DFT results

Within PBEsol on HSE06 geometries, Be at the Si position paired with Ga at the Si position in 4H-silicon carbide (4H polytype, charge 0, spin 1/2, on the hexagonal site of Si and the hexagonal site of Si, about C1 symmetry, nucleus: Si with 4 C at 1.86 to 1.90 Å, 1.86 Å from the atom with the most spin) (remark: not fully relaxed; probably depends on the cell's size; the isotropic part lacks core polarization) is found to have a ²⁹Si isotropic hyperfine coupling constant of 6.12 MHz and an A<sub>dip</sub>(²⁹Si) (A∥ = A<sub>iso</sub> + 2A_dip) of 0.14 MHz.